DFT results

Within LAK on r2SCAN geometries, an O atom (bonded to 2 In and 1 Ga at 1.86 to 2.11 Å) in amorphous In-Ga oxide (In:Ga = 1:1) (defect-free, quenched sample 3) (remark: such values missed their lab check; a learned potential made the glass) is found to have an electric quadrupole coupling constant C_Q of the O-17 nucleus of 5.23 MHz.